Q: What does transition-state theory with Eckart tunneling on PBE0-D3(BJ)//ωB97X-D3(BJ) give for the gas-phase ligand exchange Nb(CH3)3Cl2 + Si2H6 → NbH(CH3)2Cl2 + CH3SiH2SiH3 (remark: not checked against measurements)?
A: The log10 of the rate constant in cm³ molecule⁻¹ s⁻¹ (100 °C, high-pressure limit) is -29.9, the log10 of the rate constant in cm³ molecule⁻¹ s⁻¹ (200 °C, high-pressure limit) is -26.9, the log10 of the rate constant in cm³ molecule⁻¹ s⁻¹ (300 °C, high-pressure limit) is -24.9 and the log10 of the rate constant in cm³ molecule⁻¹ s⁻¹ (400 °C, high-pressure limit) is -23.4.

Task: estimate the vdW-DF2 result for N2H4 on an initially clean (010) face of NiSi, orthorhombic Pnma cell, shortest axis b (coverage 0.89 per nm², reacted: split into 2 × NH2 (on Si), 1 N-N bond opened) (remark: not checked against measurements; the thin slab distorts; the surface is metastable, as it has a lower form; other products may be lower).
Answer: reactive adsorption energy from the gas (negative if exothermic) -3.47 eV

Task: estimate the rev-vdW-DF2//r²SCAN+rVV10 result for Hf(NMe2)4 adsorbed on hydroxylated monoclinic ZrO2(-111), with 4.5 bridging OH per nm² (molecularly adsorbed at 0.75 per nm²) (remark: not checked against measurements; a bond of the surface opens).
Answer: adsorption energy (negative if bound) -2.35 eV

Task: estimate the r²SCAN with half a core hole result for an O atom (neighbours Ga at 1.84 Å (which has 4 O), Ga at 1.84 Å (4 O), Zn at 2.03 Å (4 O); 3.77 Å from the defect) at an O vacancy (charge 0; the missing O was bonded to 1 In and 2 Ga; nearest metals Ga at 1.9 Å, In at 2.2 Å, Ga at 3.0 Å, In at 3.0 Å and Zn at 3.5 Å) in amorphous InGaZnO4 (1 eV broadening applied, energy calibrant: measured ZnO peak) (remark: such values missed their lab check; a learned potential made the glass; includes a lasting rearrangement of the glass).
Answer: onset of the O K-edge absorption (where the cross-section reaches 0.25 Mb) 532.81 eV, centroid of the O K-edge absorption (over 528 to 548 eV) 539.16 eV, peak energy of the O K-edge absorption (1st of 3 peaks) 537.1 eV, peak energy of the O K-edge absorption (2nd of 3 peaks) 540.8 eV and peak energy of the O K-edge absorption (3rd of 3 peaks) 544.4 eV

Task: estimate the r²SCAN+rVV10 result for (benzene)(1,3-cyclohexadiene)ruthenium adsorbed on AlN(0001) with 3/4 ML NH2 and 1/4 ML NH3 on the top-layer Al atoms (simulation cell cross-section 1.00 nm²) (remark: the polar slab has an unscreened field).
Answer: change in the cell's dipole moment on adsorption (positive if its positive end points outward) -0.09 e Å, zero-point correction to the adsorption energy 0.01 eV and harmonic entropy of adsorption (250 °C, 1 bar) -178 J/(mol K)

Task: estimate the HSE06 at r²SCAN's lattice result for a vacancy of O next to interstitial H in bixbyite In2O3 in Ia-3 (charge +1, C1 symmetry) (remark: the H fills the vacancy).
Answer: bond length H-In (the shortest at the defect) 2.058 Å

Q: What does harmonic transition-state theory on RPBE//rev-vdW-DF2 give for the splitting of an adsorbed N2 molecule into 2 N adatoms on B-precovered Mo(110), B coverage 23.2 nm⁻² (cell cross-section 1.12 nm^2)?
A: The log10 of the backward rate constant in s⁻¹ (300 °C, per site at unit coverages) is -6.9 and the log10 of the reaction probability per collision from the gas (300 °C) is -12.0.

Q: What does PBEsol give for HfO2:Nd (Pca2₁, 6.25% cation-site substitution, 1.56% of O sites vacant for charge balance) (zero external stress, one special quasi-random Hf30Nd2O63 cell, domain-wall-free switching with interchange of the spacer and polar layers) (remark: not checked against measurements)?
A: The energy of the reversed state relative to the start, with the dopants left in place is 22.7 meV per formula unit and the spontaneous polarization (half the charge switched along c) is 48.1 μC/cm².